First-principles data

Calculations on Ag₂HgSiSe₄ (Pmn2₁, no. 31) with r²SCANh yield an E_onset (α = 10 μm⁻¹) of 2.479 eV, a reflectivity at 589 nm of 25.35 %, a refractive index at 589 nm of 2.994, an imaginary refractive index (589 nm) of 0.299, a refractive index at 193 nm of 2.210 and an imaginary refractive index (193 nm) of 1.570.